At the r²SCAN+rVV10 level, the reaction O-H* + Ru(C6H6)(chd) → O-Ru(chd)(C6H6·H)* (Ru(C6H6)(chd) = (benzene)(1,3-cyclohexadiene)ruthenium) on O-covered TiN(111) (1 ML O in the sites the next N layer would occupy), 1/3 of the O carrying H (0.93 nm² cell) (remark: not checked against measurements) shows a reaction energy (from the separated reactants to the adsorbed products) of 0.70 eV.

At the ωB97M-V//r²SCAN+rVV10 level, the reaction O-H* + Hf(MeCp)2Me(OMe) → O-Hf(MeCp)2Me* + MeOH (Hf(MeCp)2Me(OMe) = methoxo(methyl)bis(methylcyclopentadienyl)hafnium) on a-InGaZnO4 slab with 6.9 surface OH per nm² (1.16 nm² cell) (remark: not checked against measurements; one patch of a glass that a learned potential made; the slab has a lower form) shows a reaction energy (from the separated reactants to the adsorbed products) of -1.98 eV, a reaction energy (from the separated reactants to the separated products) of -0.83 eV and a desorption energy of the gaseous product of 1.14 eV.

At the optB88-vdW//r²SCAN+rVV10 level, the reaction MoO2Cl2 → MoO2Cl* + Cl* at a full inhibitor layer of phenylphosphonic acid (bound by PhPO3H2 → PC6H6O3* + ½ H2; 2.0 per nm²) on bare Mo(110) surface (1.54 nm² cell) (remark: not checked against measurements; other bonds change too) shows a reaction energy (from the separated reactants to the adsorbed products) of -1.57 eV.

According to optB88-vdW//r²SCAN+rVV10, the reaction [C6H6N]* + Hf(NO3)4 → NO3* + [C6H6N]Hf(NO3)3 at a full inhibitor layer of aniline (bound by aniline + OH* → C6H6N* + H2O; 4.2 per nm²) on a-HfO2 slab with 6.7 surface OH per nm² (1.19 nm² cell) (remark: not checked against measurements; one patch of a glass that a learned potential made) has a reaction energy (from the separated reactants to the adsorbed products) of -0.99 eV and a reaction energy (from the separated reactants to the separated products) of 0.83 eV.

At the HSE06-D3(BJ)//r²SCAN+rVV10 level, the reaction [C6H5O]* + Hf(NMe2)4 → NMe2* + [C6H5O]Hf(NMe2)3 (Hf(NMe2)4 = tetrakis(dimethylamido)hafnium) at a full inhibitor layer of phenol (bound by phenol → C6H5O* + H*; 1.7 per nm²) on amorphous Si3N4, surface groups: 4.3 NH2/nm² + 4.3 NH/nm² (1.16 nm² cell) (remark: not checked against measurements; its edge-sharing tetrahedra may be unusually reactive; one patch of a glass that a learned potential made; the slab has a lower form) shows a reaction energy (from the separated reactants to the adsorbed products) of -0.99 eV and a reaction energy (from the separated reactants to the separated products) of -0.07 eV.

At the optB88-vdW//r²SCAN+rVV10 level, the reaction [C5H14NSi]* + Cu(hfac)2 → hfac* + [C5H14NSi]Cu(hfac)* (Cu(hfac)2 = bis(hexafluoroacetylacetonato)copper) at a full inhibitor layer of (dimethylamino)trimethylsilane (bound by SiMe3(NMe2) → SiC5H14N* + ½ H2; 1.9 per nm²) on bare Ru(0001) (1.57 nm² cell) (remark: not checked against measurements) shows a reaction energy (from the separated reactants to the adsorbed products) of -1.85 eV.

At the r²SCAN+rVV10 level, the reaction O-H* + Ni(dmap)2 → O-Ni(dmap)* + Hdmap (Ni(dmap)2 = bis(1-dimethylamino-2-propoxo)nickel) at a full inhibitor layer of (dimethylamino)trimethylsilane (bound by SiMe3(NMe2) + H* → SiC3H9* + C2H7N; 2.8 per nm²), less one molecule per cell, on a-SiO2 slab with 4.1 surface OH per nm² (1.45 nm² cell) (remark: not checked against measurements; one patch of a glass that a learned potential made; the slab has a lower form) shows a reaction energy (from the separated reactants to the separated products) of 0.72 eV.

According to rev-vdW-DF2//r²SCAN+rVV10, the reaction C4H10O3P* + H2 → BuPO3H2 + H* at a full inhibitor layer of butylphosphonic acid (bound by BuPO3H2 + OH* → PC4H10O3* + H2O; 3.4 per nm²) on amorphous MoO3 with 4.1 OH/nm² (model of the native oxide on Mo) (1.46 nm² cell) (remark: r2SCAN+rVV10 missed its lab check on layers' densities and losses; one patch of a glass that a learned potential made; the reference surface relaxed to a lower form) has a reaction energy (from the separated reactants to the separated products) of 1.80 eV.

According to optB88-vdW//r²SCAN+rVV10, the reaction Ge-H* + GeCl4 → Ge-Cl* + GeHCl3 on 2×1 reconstruction of the Si0.5Ge0.5 (100) surface terminated with one hydrogen per dimerized atom (1.22 nm² cell) (remark: not checked against measurements; one random arrangement of the alloy) has a reaction energy (from the separated reactants to the adsorbed products) of -0.73 eV, a reaction energy (from the separated reactants to the separated products) of -0.33 eV and a desorption energy of the gaseous product of 0.39 eV.

At the optB88-vdW//r²SCAN+rVV10 level, the reaction Si-H* + MoCl5 → Si-Cl* + MoHCl4 at a full inhibitor layer of (dimethylamino)trimethylsilane (bound by SiMe3(NMe2) + H* → SiC3H9* + C2H7N; 3.4 per nm²), less one molecule per cell, on Si(100)-(2×1):OH,H (one pair per dimer, OH confined to one side of the dimer row) (1.18 nm² cell) (remark: not checked against measurements) shows a reaction energy (from the separated reactants to the adsorbed products) of -0.93 eV and a reaction energy (from the separated reactants to the separated products) of -0.19 eV.

According to ωB97M-V//r²SCAN+rVV10, the reaction Ru(acac)2(CO)2 → Ru(acac)2(CO)* + CO (Ru(acac)2(CO)2 = bis(acetylacetonato)dicarbonylruthenium) on a-Al2O3 slab with 7.2 surface OH per nm² (2.22 nm² cell) (remark: not checked against measurements; one patch of a glass that a learned potential made; the slab has a lower form) has a reaction energy (from the separated reactants to the separated products) of -0.45 eV.

According to HSE06-D3(BJ)//r²SCAN+rVV10, the reaction O-[C3H9Si]* + MoO2Cl2 → O-MoOCl2(O[C3H9Si])* at a full inhibitor layer of (dimethylamino)trimethylsilane (bound by SiMe3(NMe2) + H* → SiC3H9* + C2H7N; 2.3 per nm²), less one molecule per cell, on rutile SnO2(110), hydroxylated (terminal OH: 4.7 nm⁻², bridging OH: 4.7 nm⁻²) (1.29 nm² cell) (remark: not checked against measurements; sensitive to the slab's thickness) has a reaction energy (from the separated reactants to the adsorbed products) of -0.90 eV.